DFT results

bare NiAl(110), P atom (bonded to 2 Ni and 2 Al of the surface) of reacted PCl3 (split into P (on Al and Ni) and 3 × Cl (on Al and Ni)), coverage 1.08 per nm² by PBEsol ΔSCF on r2SCAN+rVV10 geometries (remark: not checked against measurements; other products may be lower) => ΔBE(P 2p3/2) vs. P bonded to 3 Cl in gas-phase PCl₃, after adding the work function Φ of the adsorbate-free surface -6.79 eV